* glassy (HfO2)0.66(ZrO2)0.34: r²SCAN+rVV10 (remark: a learned potential made the glass) ρ 8.012 g/cm3, Young's modulus of elasticity 139 GPa, average cation coordination 6.36, average bond distance 2.109 angstrom, ΔE_form -3.69 eV atom⁻¹
* glassy Ge23Sb18Te48Se11: r²SCAN with HSE06's shift (remark: a learned potential made the glass; this method failed a lab check: Tauc gap, between like materials) calculated Tauc band gap 0.676 eV
* amorphous In60Ga24Al8Zn8 oxide: r²SCAN (remark: a learned potential made the glass) ε_s 15.4
* glassy 93SiO2·7TiO2: r²SCAN (remark: a learned potential made the glass) energy of formation per atom -2.932 eV atom⁻¹
* glassy 33.6Al2O3·26.4Y2O3·40HfO2: r²SCAN (remark: a learned potential made the glass) ε_s 14.6
* glassy Zr0.84Sc0.16O0.824N0.731: r²SCAN with HSE06's shift (remark: a learned potential made the glass) calculated Tauc band gap 3.06 eV, index of refraction (n) for 633 nm light 2.563
* amorphous In17As14Sn9Se60: r²SCAN+rVV10 (remark: a learned potential made the glass) ρ 5.111 g/cm3, Young's modulus of elasticity 25.2 GPa, average coordination number 3.20, average bond distance 2.636 angstrom, ΔE_form -0.337 eV atom⁻¹
* glassy Al0.57Zr0.43O1.247N0.312: r²SCAN+rVV10 (remark: a learned potential made the glass) ρ 4.382 g/cm3, Young's modulus of elasticity 163 GPa, average cation coordination 5.24, average bond distance 1.992 angstrom, ΔE_form -2.99 eV atom⁻¹
* glassy Ge20As30Te50: r²SCAN+D3 (remark: a learned potential made the glass) energy of formation per atom 0.0777 eV atom⁻¹
* glassy Si34Te29Se37: r²SCAN (remark: a learned potential made the glass) ε_s 7.82
* amorphous Ga30Ge27Te35Se8: r²SCAN with HSE06's shift (remark: a learned potential made the glass) index of refraction (n) for 1550 nm light 4.041
* glassy Si24C31N28H17 (at.%, ρ = 2.138 g/cm³): r²SCAN (remark: a learned potential made the glass) ε_s 7.76
* amorphous In73Ge14Al13 oxide: r²SCAN (remark: a learned potential made the glass) ε_s 16.3
* glassy 60.4HfO2·15.7Al2O3·10.1La2O3·13.8TiO2: r²SCAN (remark: a learned potential made the glass) ε_s 17.2
* glassy 64.7TiO2·12.7Ta2O5·19.7BaO·2.9Nb2O5: r²SCAN+rVV10 (remark: a learned potential made the glass) ρ 5.266 g/cm3, Young's modulus of elasticity 89.4 GPa, average cation coordination 6.14, average bond distance 2.175 angstrom, ΔE_form -3.27 eV atom⁻¹
* glassy As42Sb7Se13S38: r²SCAN with HSE06's shift (remark: a learned potential made the glass) index of refraction (n) for 1550 nm light 2.797